Computed values

Q: What does LAK on r2SCAN geometries give for a Zn atom (bonded to 4 O; 3.71 Å from the defect) at an O vacancy (charge +2; the missing O was bonded to 1 In and 3 Zn; nearest metals Zn at 2.4 Å, In at 2.4 Å, Zn at 2.5 Å, Zn at 2.7 Å and Zn at 2.9 Å) in amorphous In-Zn mixed oxide with a molar In-to-Zn ratio of 1:3 (remark: such values missed their lab check; a learned potential made the glass)?
A: The quadrupole coupling C_Q of ⁶⁷Zn is 17.0 MHz.

Q: What does HSE06 on r2SCAN geometries give for a Zn atom (bonded to 4 O; 3.42 Å from the defect) at an O vacancy with one H 2.2 Å away (charge -1; as H on metal; the missing O was bonded to 2 In and 2 Ga; the metals nearest to the vacant site are In at 1.5 Å, Zn at 1.7 Å, In at 2.3 Å, Ga at 2.8 Å and Ga at 3.7 Å) in amorphous In-Ga-Zn-O (In:Ga:Zn = 4:2:3) (remark: such values missed their lab check; a learned potential made the glass; metals trap two of the electrons, and in HSE06 such forms are almost never as stable as charge +1)?
A: The quadrupole coupling C_Q of ⁶⁷Zn is -26.2 MHz.

Q: What does r2SCAN give for a Zn atom (with a share of the trapped electrons; neighbours O at 1.92 and 2.07 Å; nearest metal Zn at 2.42 Å; 2.49 Å from the defect) at interstitial H (charge -1; as a hydroxyl; nearest metals Zn at 2.5 Å, Zn at 2.5 Å, Zn at 2.6 Å, Zn at 2.6 Å and Zn at 2.9 Å) in amorphous Ga-Zn mixed oxide with a molar Ga-to-Zn ratio of 1:5 (remark: such values missed their lab check; a learned potential made the glass; it may ionize in a larger cell; metals trap two of the electrons, and in HSE06 such forms are almost never as stable as charge +1; includes a lasting rearrangement of the glass)?
A: The quadrupole coupling C_Q of ⁶⁷Zn is 36.9 MHz and the field-gradient asymmetry η is 0.61.

Task: estimate the r2SCAN result for a Zn atom (bonded to 4 O at 1.99 to 2.05 Å) in amorphous In-Zn mixed oxide with a molar In-to-Zn ratio of 1:1 (sample 7, generated by quenching, no defect introduced) (remark: such values missed their lab check; a learned potential made the glass).
Answer: quadrupole coupling C_Q of ⁶⁷Zn -15.5 MHz and field-gradient asymmetry η 0.36

Q: What does r2SCAN give for a Zn atom (bonded to 4 O; 3.84 Å from the defect) at an O vacancy with one H 2.2 Å away (charge -1; as H on metal; the missing O was bonded to 1 Ga and 3 Zn; the metals nearest to the vacant site are Zn at 1.5 Å, Zn at 1.9 Å, Zn at 2.1 Å, Ga at 2.3 Å and Ga at 3.4 Å) in amorphous Ga-Zn mixed oxide with a molar Ga-to-Zn ratio of 1:1 (remark: such values missed their lab check; a learned potential made the glass; the structure isn't a minimum in HSE06; metals trap two of the electrons)?
A: The quadrupole coupling C_Q of ⁶⁷Zn is 20.2 MHz and the field-gradient asymmetry η is 0.48.

Q: What does HSE06 on r2SCAN geometries give for a Zn atom (bonded to 4 O; 3.88 Å from the defect) at interstitial H (charge -1; as a hydroxyl; nearest metals Zn at 2.5 Å, Zn at 2.5 Å, In at 2.7 Å, Ga at 2.7 Å and Zn at 3.2 Å) in amorphous In-Ga-Zn-O (In:Ga:Zn = 2:1:3) (remark: such values missed their lab check; a learned potential made the glass; it may ionize in a larger cell; metals trap two of the electrons, and in HSE06 such forms are almost never as stable as charge +1)?
A: The quadrupole coupling C_Q of ⁶⁷Zn is 27.3 MHz.

Q: What does LAK on r2SCAN geometries give for a Zn atom (bonded to 4 O; 3.45 Å from the defect) at an O vacancy holding one H (charge -1; as H on metal; the missing O was bonded to 3 In and 1 Zn; nearest metals Zn at 2.1 Å, In at 2.3 Å, In at 2.5 Å, In at 2.5 Å and In at 2.8 Å) in amorphous InGaZnO4 of low density (5.53 g/cm³) (remark: such values missed their lab check; a learned potential made the glass; it may ionize in a larger cell; metals trap two of the electrons, and in HSE06 such forms are almost never as stable as charge +1)?
A: The quadrupole coupling C_Q of ⁶⁷Zn is 27.9 MHz.

Task: estimate the HSE06 on r2SCAN geometries result for a Zn atom (bonded to 5 O; 3.22 Å from the defect) at interstitial H (charge -1; as H on metal; nearest metals Ga at 1.5 Å, Ga at 2.6 Å, Ga at 2.6 Å, In at 2.9 Å and Zn at 3.2 Å) in amorphous In-Ga-Zn-O (In:Ga:Zn = 1:4:1) (remark: such values missed their lab check; a learned potential made the glass; usually not the lowest form at this charge; includes a lasting rearrangement of the glass).
Answer: quadrupole coupling C_Q of ⁶⁷Zn 23.6 MHz

Task: estimate the r2SCAN result for a Zn atom (bonded to 4 O; 3.72 Å from the defect) at interstitial H (charge +1; as a hydroxyl; nearest metals In at 2.6 Å, Zn at 2.7 Å, In at 2.8 Å, Zn at 2.9 Å and In at 3.0 Å) in amorphous In-Ga-Zn-O (In:Ga:Zn = 1:2:1) (remark: such values missed their lab check; a learned potential made the glass).
Answer: quadrupole coupling C_Q of ⁶⁷Zn 20.8 MHz and field-gradient asymmetry η 0.73

Task: estimate the r2SCAN result for a Zn atom (bonded to 4 O; 3.31 Å from the defect) at interstitial H (charge -1; as H on metal; nearest metals In at 1.8 Å, In at 2.1 Å, In at 2.8 Å, Ga at 3.1 Å and In at 3.2 Å) in amorphous In-Ga-Zn-O (In:Ga:Zn = 2:1:1) (remark: such values missed their lab check; a learned potential made the glass; usually not the lowest form at this charge).
Answer: quadrupole coupling C_Q of ⁶⁷Zn 38.9 MHz and field-gradient asymmetry η 0.18

Task: estimate the HSE06 on r2SCAN geometries result for a Zn atom (with a share of the trapped electrons; neighbours O at 1.90, 1.97 and 2.20 Å; nearest metal Zn at 2.37 Å; 2.38 Å from the defect) at interstitial H (charge -1; as a hydroxyl; nearest metals Zn at 2.4 Å, Zn at 2.4 Å, Ga at 2.5 Å, Zn at 2.9 Å and Zn at 3.1 Å) in amorphous Ga-Zn oxide (Ga:Zn = 1:2) (remark: such values missed their lab check; a learned potential made the glass; metals trap two of the electrons, and in HSE06 such forms are almost never as stable as charge +1; includes a lasting rearrangement of the glass).
Answer: quadrupole coupling C_Q of ⁶⁷Zn 25.3 MHz and field-gradient asymmetry η 0.84

Task: estimate the r2SCAN result for a Zn atom (bonded to 4 O at 1.93 to 1.98 Å) in amorphous In-Ga-Zn oxide (In:Ga:Zn = 3:2:1) (defect-free, quenched sample 6) (remark: such values missed their lab check; a learned potential made the glass).
Answer: quadrupole coupling C_Q of ⁶⁷Zn -13.3 MHz and field-gradient asymmetry η 0.35

Q: What does HSE06 on r2SCAN geometries give for a Zn atom (bonded to 4 O; 3.46 Å from the defect) at an O vacancy holding two H (charge 0; as two H on metals; the missing O was bonded to 4 In; nearest metals In at 2.1 Å, In at 2.3 Å, In at 2.4 Å, In at 2.8 Å and Zn at 3.7 Å) in amorphous In-Zn mixed oxide with a molar In-to-Zn ratio of 2:1 (remark: such values missed their lab check; a learned potential made the glass)?
A: The quadrupole coupling C_Q of ⁶⁷Zn is 19.5 MHz.

Q: What does r2SCAN give for a Zn atom (bonded to 4 O at 1.91 to 2.01 Å) (the higher in coupling of 2 such) in amorphous In-Ga-Zn oxide (In:Ga:Zn = 5:1:6) (defect-free, quenched sample 7) (remark: such values missed their lab check; a learned potential made the glass)?
A: The quadrupole coupling C_Q of ⁶⁷Zn is 21.0 MHz and the field-gradient asymmetry η is 0.66.

Task: estimate the r2SCAN result for a Zn atom (bonded to 4 O; 3.81 Å from the defect) (the higher in coupling of 2 such) at an O vacancy (charge 0; the missing O was bonded to 2 Ga and 1 Zn; nearest metals Ga at 1.5 Å, Ga at 1.6 Å, Zn at 1.9 Å, Ga at 3.5 Å and Zn at 3.5 Å) in amorphous In-Ga-Zn-O (In:Ga:Zn = 1:3:2) (remark: such values missed their lab check; a learned potential made the glass).
Answer: quadrupole coupling C_Q of ⁶⁷Zn 22.0 MHz and field-gradient asymmetry η 0.71

Q: What does LAK on r2SCAN geometries give for a Zn atom (neighbours O at 1.88, 1.99 and 2.00 Å; H at 1.68 Å; nearest metal Zn at 2.80 Å; 1.68 Å from the defect) at an O vacancy with two H 4.3 Å away (charge 0; as two H on metals; the missing O was bonded to 4 In; the metals nearest to the vacant site are In at 2.2 Å, In at 2.7 Å, In at 2.7 Å, In at 2.9 Å and Zn at 3.0 Å) in amorphous In-Zn mixed oxide with a molar In-to-Zn ratio of 1:2 (remark: such values missed their lab check; a learned potential made the glass; includes a lasting rearrangement of the glass)?
A: The quadrupole coupling C_Q of ⁶⁷Zn is -10.7 MHz and the field-gradient asymmetry η is 0.88.